{"compound": "bare Mo(110) vs. AlN(0001) with every outermost Al atom capped, NH2:NH3 = 3:1", "system": "initial uptake of MoCl5 after the inhibitor 3-hexyne (100 Pa; a full layer wherever it stays), precursor pressure of 10 Pa", "method": "transition-state theory on optB88-vdW//r2SCAN+rVV10 (no better than guessing on published processes)", "remark": "r2SCAN+rVV10 missed its lab check on sticking probabilities; first steps on ideal surfaces, not a film's selectivity; this approach missed its lab check on selectivity; uptake on AlN may be too low; uptake on Mo(110) is rough", "log10 of the uptake rate ratio of Mo(110) to AlN at 250 °C": 2.1}